DFT results

Formula  Case  Method  Remark  Result
Si(100)-(2×1), with one H on each dimer atom  one impact of a neutral 50 eV Ar atom, incident at 75° from the normal, on a line that passes 1.98 Å from H 1.4 Å above the top and 1.01 Å from H 1.4 Å above the top, slab at 0 K, depths below the host's highest atom, negative above it  r2SCAN molecular dynamics  one trajectory, not a mean  nearest-neighbor distance d_NN of the projectile at 234 fs 3.26 angstrom
hydroxylated monoclinic HfO2(-111), with 2.3 terminal OH and 2.3 bridging OH per nm²  one impact of a neutral 25 eV Ar atom, incident along the normal, on a line that passes 0.89 Å from O 1.8 Å below the top and 1.97 Å from O 1.3 Å below the top, slab at 0 K, depths below the host's highest atom, negative above it  r2SCAN molecular dynamics  one trajectory, not a mean  nearest-neighbor distance d_NN of the projectile at 1.2 fs 3.69 angstrom; nearest-neighbor distance d_NN of the projectile at 7.1 fs 3.33 angstrom; nearest-neighbor distance d_NN of the projectile at 13 fs 2.83 angstrom; nearest-neighbor distance d_NN of the projectile at 18.9 fs 2.24 angstrom; nearest-neighbor distance d_NN of the projectile at 26.3 fs 1.76 angstrom; nearest-neighbor distance d_NN of the projectile at 33.4 fs 1.84 angstrom
W(110) surface, bare before 14.2 O per nm² were added  one impact of a neutral 15 eV Ar atom, incidence 0° from the normal, target 0.1 Å from the outermost atom, O, straight path 0.11 Å from O elevated 1.2 Å above the top and 1.60 Å from W at the top, T_slab = 0 K, depth counted down from the host's highest atom, negative above  r2SCAN molecular dynamics  one trajectory, not a mean  nearest-neighbor distance d_NN of the projectile at 91.1 fs 2.43 angstrom; nearest-neighbor distance d_NN of the projectile at 105.8 fs 3.21 angstrom; nearest-neighbor distance d_NN of the projectile at 120.4 fs 3.62 angstrom
O/Mo(110) (2×1), θ = 0.5 ML, threefold-hollow adsorption  one impact of a neutral 15 eV Ar atom, incident along the normal, on a line that passes 0.97 Å from Mo 0.1 Å below the top and 1.70 Å from Mo at the top, slab at 0 K, depths below the host's highest atom, negative above it  r2SCAN molecular dynamics  one trajectory, not a mean  nearest-neighbor distance d_NN of the projectile at 1.3 fs 3.77 angstrom; nearest-neighbor distance d_NN of the projectile at 8.9 fs 3.30 angstrom; nearest-neighbor distance d_NN of the projectile at 16.6 fs 2.90 angstrom; nearest-neighbor distance d_NN of the projectile at 24.4 fs 2.35 angstrom; nearest-neighbor distance d_NN of the projectile at 33 fs 1.84 angstrom; nearest-neighbor distance d_NN of the projectile at 37.4 fs 1.77 angstrom
reconstructed F-terminated a-SiO2 surface  one impact of a neutral 50 eV Ar atom, normal incidence, aimed 0.1 Å from the highest Si atom, on a line passing 0.89 Å from an F 0.8 Å above the top and 0.10 Å from an Si 0.4 Å below the top, slab at 0 K, depths below the host's highest atom, negative above it  r2SCAN molecular dynamics  one trajectory, not a mean; a learned potential made the glass  nearest-neighbor distance d_NN of the projectile at 0.8 fs 3.25 angstrom; nearest-neighbor distance d_NN of the projectile at 5 fs 2.63 angstrom; nearest-neighbor distance d_NN of the projectile at 9.2 fs 2.04 angstrom; nearest-neighbor distance d_NN of the projectile at 13.6 fs 1.57 angstrom; nearest-neighbor distance d_NN of the projectile at 18.7 fs 1.63 angstrom; nearest-neighbor distance d_NN of the projectile at 24.7 fs 1.54 angstrom